Simulation summary

At the one-shot HSE06 on r2SCAN+rVV10 orbitals and geometries level, a substrate-free HfO2 film 5 cation layers thick, cut parallel to the (-111) plane of the monoclinic P21/c crystal (with 3 NH3 taken up on each face per 44 Å² cell) (remark: not checked against measurements; sensitive to the arrangement of H) shows a change in ionisation energy from the bare film (from the bulk band edge, mean of both faces) of -2.81 eV.
At the HSE06 on r2SCAN+rVV10 geometries level, (La, H) co-doped rutile TiO2 (1 Ti-site La and 1 interstitial H in 8 f.u.) (lowest arrangement found, stress-free, space group P1) (remark: not checked against measurements; the rutile cell is partly reconstructed) shows a calculated band gap of 4.2 eV.
At the LAK on r2SCAN geometries level, an In atom (bonded to 6 O at 2.11 to 2.62 Å) in reduced-density amorphous InGaZnO4 (ρ = 5.53 g cm⁻³) (defect-free, quenched sample 7) (remark: such values missed their lab check, which had only other elements; a learned potential made the glass) shows a quadrupole coupling C_Q of ¹¹⁵In of -83 MHz.
At the r2SCAN+rVV10 level, the reaction 1/2 S2(g) → S(surface) on copper (110) surface, bare before adsorption, with 5.6 × 10¹⁴ S atoms/cm² adsorbed (0.72 nm² cell) (remark: this method missed its lab check) shows a mean reaction energy (from zero up to this coverage) of -2.68 eV and a mean reaction energy (from 2.8 per nm² up to this coverage) of -2.57 eV.
According to HSE06 on r2SCAN geometries, an O atom (bonded to 2 In and 1 Zn; to 2 In and 2 Zn without the defect; 2.16 Å from the defect) at an O vacancy (charge +2; the missing O was bonded to 3 In; nearest metals In at 1.9 Å, In at 2.1 Å, In at 2.6 Å, Zn at 2.9 Å and Zn at 3.3 Å) in amorphous In-Zn-O with In:Zn = 1:1 (remark: such values missed their lab check; a learned potential made the glass) has a quadrupole coupling C_Q of ¹⁷O of 5.85 MHz.
According to RPBE//rev-vdW-DF2, the surface reaction MoO2(NH)Cl(ads) → MoO2(HCl)N(ads) on Mo/N-terminated β-Mo2N(001) (remark: the program warned about an electronic state) has an activation barrier from the adsorbed reactant of 2.06 eV.
At the LAK on r2SCAN geometries level, a Zn atom (bonded to 4 O at 1.88 to 2.13 Å) in non-crystalline In–Ga–Zn oxide with [In]:[Ga]:[Zn] = 2:2:1 (defect-free, quenched sample 6) (remark: such values missed their lab check; a learned potential made the glass; the sign means little, as η is near 1) shows a quadrupole coupling C_Q of ⁶⁷Zn of 22.5 MHz.
At the GGA-PBEsol level, O-deficient, Nd-doped monoclinic HfO2 (P21/c), 6.25% of cation sites holding Nd and 1.56% of O sites empty for charge neutrality (stress-free, one quasi-random Hf30Nd2O63 cell) (remark: not checked against measurements) shows a shortest edge of the pseudocubic cell of 5.122 Å, a middle edge of the pseudocubic cell of 5.211 Å and a longest edge of the pseudocubic cell of 5.287 Å.
According to r²SCAN, the N_i defect in AlIr [Pm-3m, No. 221] (most stable site without zero-point energy, N next to 4 Al and 2 Ir) (remark: the real crystal is probably full of vacancies, unlike this ideal one) has a shortest N-Al distance of 1.85 Å, a shortest N-Ir distance of 1.97 Å and a distance of N from the nearest ideal Ir site of 1.57 Å.
According to ωB97M-V//ωB97X-D3(BJ), the gas-phase dissociative electron attachment e⁻ + Si(tBu)F2 → Si(tBu)F⁻ + F (remark: not checked against measurements) has a thermochemical threshold energy at 0 K of 4.62 eV.
According to r2SCAN+rVV10, wurtzite GaN with P on 4.17% of the anion sites (stress-free, Ga48P2N46 cell, single domain) has a clamped-ion piezoelectric constant e33 of -0.86 C/m², an internal-strain part of the piezoelectric constant e33 of 1.62 C/m² and a clamped-ion elastic constant C33 of 450 GPa.
According to transition-state theory on ωB97M-V//r2SCAN+rVV10, the reaction Ru(C6H6)(chd·H)* + H2 → RuH(C6H6)(chd·H)* + H* (with that H on an atom that held the fragment, and then RuC12H16 leaves to the gas) on amorphous SiO2 with 4.1 OH per nm², carrying the product of O-H* + Ru(C6H6)(chd) → O-Ru(C6H6)(chd·H)* (1.45 nm² cell, gas at 10 Pa) (remark: not checked against measurements; one patch of a glass that a learned potential made; the precursor's own reaction is doubtful; the reference surface relaxed to a lower form; the slab has a lower form; with estimated vibrations) has a Arrhenius activation energy of desorption of the gaseous product (250 °C) of 1.35 eV and a log10 of the rate constant of desorption of the gaseous product in s⁻¹ (250 °C) of 6.1.